An O atom (bonded to 3 Ga; 3.07 Å from the defect) at an O vacancy (charge +2; the missing O was bonded to 2 Ga and 1 Zn; nearest metals Zn at 2.2 Å, Ga at 2.7 Å, Ga at 3.3 Å, Ga at 3.5 Å and Zn at 3.5 Å) in amorphous gallium-zinc oxide (2:1 Ga:Zn) was studied in LAK on r2SCAN geometries (remark: such values missed their lab check; a learned potential made the glass), where its ¹⁷O QCC (C_Q) equals 4.70 MHz.

Within harmonic transition-state theory on optB88-vdW//rev-vdW-DF2, the reaction iPr-amd* → CH3CH(CH3)NCCH3* + CH3CH(CH3)N* on Al-terminated NiAl(100) (iPr-amd: N,N'-diisopropylacetamidinate) (remark: the same calculation in rev-vdW-DF2 missed its lab check on barriers) is found to have a log10 of the forward rate coefficient in s⁻¹ at 200 °C of 11.8, a log10 of the forward rate coefficient in s⁻¹ at 300 °C of 11.9, a log10 of the forward rate coefficient in s⁻¹ at 400 °C of 11.9 and a log₁₀(k_−1/s⁻¹), reverse step, per site with θ = 1 for each reacting adsorbate, T = 300 °C of 4.4.